DFT results

ScTi₃Pt₃AuGe₄ [Pmm2] was studied in DFT-r2SCAN, where its calculated smallest valence-to-conduction band separation at the same k-point equals 0.91 eV.
NaNb₂₄C₁₂O₈ [P3̄m1] was studied in DFT-r2SCAN, where its G equals 63 GPa and its modulus of elasticity in tension equals 157 GPa.
Cu₂TiO₃ [Pccm] was studied in r2SCAN+U, where its bulk modulus K equals 120 GPa.
Within DFT-r2SCAN, the (101) face of WSi [Pnma] is found to have a work function φ of 5.03 eV.
Within DFT-r2SCAN, Ti16Ru15Te [Fm-3m] is found to have a crystal density of 8.52 g/cm³, an E_compound − E_competing phases of 102 meV atom⁻¹, an atomisation energy per atom of 6.10 eV per atom and an electronic DOS g(EF) of 0.41 per eV per atom.
Ca₂ErTaO₆ [Pc] was studied in DFT-HSE06, where its mean atomic volume equals 13.0 Å³ per atom.
PtTe [R3̄m] was studied in DFT-r2SCAN, where its bulk modulus K equals 55 GPa.
Ba11Sb4Te5 [Cc] was studied in r2SCAN+rVV10, where its crystal density equals 5.21 g/cm³, its E_compound − E_competing phases equals 56 meV atom⁻¹ and its atomisation energy per atom equals 4.09 eV per atom.
Within the study of adsorption in BEEF-vdW (on RPBE's structures), the (0001) surface of RhBi2 [P31m] (slab: large) is found to have a BEEF-vdW uncertainty in the adsorption energy of OH of 0.22 eV, a BEEF-vdW uncertainty in the adsorption energy of OOH of 0.35 eV and a BEEF-vdW ensemble uncertainty in the adsorption energy difference between OH and OOH of 0.17 eV.
BeWN₂ [R3m] was studied in DFT-HSE06, where its calculated smallest valence-to-conduction band separation at the same k-point equals 2.04 eV.
Within DFT-r2SCAN, Ir₄GeSb₃ [P2₁/m] is found to have a total magnetic moment per atom of 0.00 μ_B/atom.
Within DFT-r2SCAN, RbHfAsS [R3m] is found to have a formation energy per atom of -1.31 eV per atom.